First-principles data

At the PBE0-D3(BJ) level, the gas-phase reaction GeMe3(SMe) → GeMe3 + SMe shows a Ge-S distance to the leaving ligand in the reactant of 2.230 Å, a total Wiberg-Mayer bond order to the leaving ligand of 0.92, a relaxed force constant of the bond that breaks of 204 N/m, a Bader charge on the leaving ligand in the reactant of -0.46 e and an electronic dissociation energy to unrelaxed fragments of 336 kJ/mol.